trigonal Co₆Ni₇Cu [P3m1]; r²SCAN; density of states within about 0.4 eV of the Fermi level: 0.908 states/eV per atom; spin polarisation near the Fermi level: -69.21 %; largest spin moment on one atom: 1.985 μB
tetragonal BaAuIn₂Ge(100) slab [I4mm], t_film = 9.3 Å; PBEsol; density of states within about 0.2 eV of the Fermi level: 0.664 states/eV per atom